Hf1 O6 Sn1 Zn2 in No. 146 / DFT (r2SCAN) / electron effective mass 0.32 m_e
ilmenite-type magnesium metagermanate, at 2.5 GPa / DFT (r2SCAN) / electron effective mass 0.36 m_e